wurtzite CdTe (P63mc), (11-20) surface, 13.8 Å film; PBEsol; CBM depth below vacuum 3.97 eV; vs experiment: CdTe (zinc blende, F-43m): electron affinity = 4.28 eV (300 K)
Al2GaAs3 (Imm2), (100) face, 10.2 Å thick layer; r2SCAN; CBM depth below vacuum 4.35 eV